| Crystal | Space group | Theory | Result | experiment |
|---|---|---|---|---|
| LiBaF₃ (barium lithium fluoride) | P6₃/mmc | r2SCAN | D_calc 5.29 g/cm^3; energy relative to competing phases 9 meV/atom; crystal binding energy relative to isolated atoms 5.04 eV atom⁻¹ | LiBaF3 (Pm-3m): density = 5.2 g/cm³ |
| Sr₂Eu₂P₂O | I4/mmm | r²SCAN+rVV10 | D_calc 5.29 g/cm^3; energy relative to competing phases -5 meV/atom; crystal binding energy relative to isolated atoms 4.51 eV atom⁻¹; N(EF) 0.08 per eV per atom | - |
| TiSiSe₃ | R-3 | HSE06+D3 | max. atomic moment 0.82 Bohr magnetons; magnetisation μ0M 0.00 T; magnetic energy difference ΔE = E_other − EFM (lowest-energy other order) -9 meV per magnetic atom | - |
| lambda-manganese(IV) oxide | - | BEEF-vdW | D_calc 4.29 g/cm^3 | MnO2 (pyrolusite, P42/mnm): density = 5.234 g/cm³ (X-ray) |
| Yb₂InTaO₆ | P2₁/c | r2SCAN | formation enthalpy -2.95 eV atom⁻¹ | - |
| K₂CuO₂ | Cmmm | r²SCAN+rVV10 | D_calc 3.79 g/cm^3; energy relative to competing phases 71 meV/atom; crystal binding energy relative to isolated atoms 3.50 eV atom⁻¹ | - |
| MnP-type cobalt monoarsenide | - | PBE | D_calc 8.25 g/cm^3; energy relative to competing phases -41 meV/atom; crystal binding energy relative to isolated atoms 4.28 eV atom⁻¹; N(EF) 0.52 per eV per atom | density = 8.28 g/cm³ (modderite) |
| ordered Mg₀.₇₅Cd₀.₂₅Te | P-43m | r²SCAN+rVV10 | magnetic moment per atom 0.00 μ_B/atom | - |